{"formula": "4H-silicon carbide", "case": "Mg dopant on a Si site adjacent to a P dopant on a C site, 4H polytype, charge +2, spin 3/2, on the quasi-cubic site of C and the quasi-cubic site of Si, about C3v symmetry, nucleus: Si with 4 C at 1.85 to 1.93 Å, 1.89 Å from the atom with the most spin, mean of 3 alike", "xc": "DD-PBE0 on HSE06 geometries", "remark": "the isotropic part lacks core polarization", "A_iso(²⁹Si) [MHz]": 7.75, "axial spin-dipolar term b of the ²⁹Si A-tensor (A∥ = a_iso + 2b) [MHz]": -0.79}
{"formula": "diamond cubic silicon", "sg": "Fd-3m", "case": "substitutional Te adjacent to substitutional Zn, charge +1, spin 1/2, about Cs symmetry, nucleus: Si with 4 Si at 2.35 to 2.36 Å, 3.78 Å from the atom with the most spin, mean of 2 alike", "xc": "DD-PBE0 on HSE06 geometries", "remark": "probably depends on the cell's size; the isotropic part lacks core polarization", "A_iso(²⁹Si) [MHz]": -2.56, "axial spin-dipolar term b of the ²⁹Si A-tensor (A∥ = a_iso + 2b) [MHz]": -2.13}